r2SCAN + T-matrix and Boltzmann transport predicts that C-site Ca in 4H-SiC (4H, h-site C, charge +3, 1 unpaired electron, Ca off-site, no free-carrier scattering, 1×10²⁰ cm⁻³, 300 K, RTA) (remark: this method missed its lab check on dopants that give free carriers; the defect's scattering is probably a little low; leaves out scattering by the defect's spin or reorientation; may not be converged in the phonon mesh; rough, as its electronic state depends on the k-points) has a phonon frequency f_50 at 50% of the accumulated κph of 2.1 THz and a phonon mean free path at 50% cumulative thermal conductivity of 1200 nm.